* Ca2HfWO6 [P21/c, monoclinic]: r2SCAN+U rms displacement at 298 K (Ca, a) 0.083 Å, rms displacement at 298 K (Ca, b) 0.079 Å, rms displacement at 298 K (Ca, c) 0.089 Å, rms displacement at 298 K (Hf, a) 0.058 Å, rms displacement at 298 K (Hf, b) 0.054 Å, rms displacement at 298 K (Hf, c) 0.058 Å
* Hf3O3N2 [Cm, monoclinic]: r²SCAN highest phonon frequency 818 cm-1, highest longitudinal phonon frequency at gamma 800 cm-1, mean phonon frequency 367 cm-1, Debye temperature of the mean phonon frequency 704 K, widest phonon gap 16 cm-1, zero point energy 68.2 meV/atom
* Ba2ZnS3 [Pnma]: r2SCAN and r2SCAN+rVV10 highest polar longitudinal frequency 320 cm-1
* Sr4Hf3O10 [I4/mmm, tetragonal]: r²SCAN highest mode slope 7.3 cm-1/GPa, highest mode Gruneisen parameter 1.44, least Gruneisen parameter of modes from 50 cm-1 -1.76, bulk modulus 153 GPa
* Pd(SO4)2 [C2/m, monoclinic]: r2SCAN+rVV10 calculated least direct gap 1.86 eV
* quartz-type boron arsenate: r²SCAN (remark: signs depend on the cell's orientation) Pockels coefficient (r11) -0.90 pm/V, Pockels coefficient (r41) -0.22 pm/V
* BaCuTiS3 [Cmcm, orthorhombic]: r2SCAN and HSE06 strongest infrared line 214 cm-1, strongest infrared line's intensity 1195 km/mol, total infrared intensity 3028 km/mol, highest polar longitudinal frequency 346 cm-1
* AgAlSiTe4 [I-4, tetragonal], p-type transport: r2SCAN with spin–orbit coupling highest power factor over relaxation time (with a coefficient of at least 100 microvolt per K, 300 K) 8.9 ×10¹⁰ W/(m K² s)
* ZrVO4 [C2/m]: r2SCAN+U and HSE06 strongest infrared line 401 cm-1, strongest infrared line's intensity 1780 km/mol, total infrared intensity 8713 km/mol, highest polar longitudinal frequency 1025 cm-1
* Ag2HgSI2 [Cmc21, orthorhombic]: r2SCAN+rVV10 rms displacement along one axis at 0 K (Ag) 0.062 Å, rms displacement along one axis at 0 K (Hg) 0.046 Å, rms displacement along one axis at 0 K (S) 0.057 Å, rms displacement along one axis at 0 K (I) 0.050 Å
* In2GeTe [I-42d, tetragonal]: r2SCAN with spin–orbit coupling (remark: The undoped crystal's own electrons and holes change the coefficient by 10 μV/K or more up to 10¹⁸ per cm³ at 300 K, up to 10¹⁹ at 600 K and up to 10¹⁹ at 900 K, and the second set's often at heavier doping and lower temperature too. Those values, of which some even have their sign reversed, hang on the gap, and on giving electrons and holes the same relaxation time. r2SCAN usually makes a gap too narrow. HSE06 gives these bands a gap of 0.36 eV) undoped carriers of each sign (300 K) 6.8e+16 per cm³, undoped carriers of each sign (600 K) 7.3e+17 per cm³, undoped carriers of each sign (900 K) 2.5e+18 per cm³
* B2SeS2 [I41md, tetragonal]: r²SCAN (remark: without LO-TO splitting) highest zone-center phonon frequency 822 cm-1